Simulation summary

With harmonic transition-state theory on RPBE//rev-vdW-DF2, we obtain for decomposition of surface-bound cyclo[C(C(CH)(CH2))CCHC(CH3)CHCH] to adsorbed cyclo[C(C(CH)(CH2))CCHC(CH2)CHCH] and adsorbed H over Ru(10-15) a log10 of the forward rate constant in s⁻¹ (200 °C) of 5.9, a log10 of the forward rate constant in s⁻¹ (300 °C) of 7.1, a log10 of the forward rate constant in s⁻¹ (400 °C) of 7.9 and a log10 of the backward rate constant in s⁻¹ (300 °C, per site at unit coverages) of 3.8. With harmonic transition-state theory on optB88-vdW//rev-vdW-DF2, we obtain for the reaction Ir(acac)* → Ir(CH3C(O)CC(CH3)O)* + H* on Ir(111) (acac: acetylacetonate) (remark: the same calculation in rev-vdW-DF2 missed its lab check on barriers) a log10 of the forward rate constant in s⁻¹ (200 °C) of 4.5, a log10 of the forward rate constant in s⁻¹ (300 °C) of 6.0, a log10 of the forward rate constant in s⁻¹ (400 °C) of 7.2 and a log10 of the backward rate constant in s⁻¹ (300 °C, per site at unit coverages) of 4.3. With harmonic transition-state theory on rev-vdW-DF2, we obtain for the bond-breaking step MoO2Cl2* → MoOCl2* + O* on hydrogen-precovered molybdenum (110), 10.7 H nm⁻² (supercell area of 1.12 nm²) (remark: this method missed its lab check on clean surfaces' barriers; the layer rearranges into a higher form than its reference, and a lower one may exist; it may split as it lands; may be too fast, as any rise to the separated fragments isn't counted) a log10 of the forward rate constant in s⁻¹ (200 °C) of 10.5, a log10 of the forward rate constant in s⁻¹ (300 °C) of 11.0 and a log10 of the forward rate constant in s⁻¹ (400 °C) of 11.4. With harmonic transition-state theory on RPBE//rev-vdW-DF2, we obtain for SiIOH(a) → OH(a) + SiI(a) at the Si-terminated WSi2(112) surface, tetragonal polymorph a log10 of the forward rate constant in s⁻¹ (200 °C) of 8.0, a log10 of the forward rate constant in s⁻¹ (300 °C) of 8.7, a log10 of the forward rate constant in s⁻¹ (400 °C) of 9.3 and a log10 of the backward rate constant in s⁻¹ (300 °C, per site at unit coverages) of 5.6.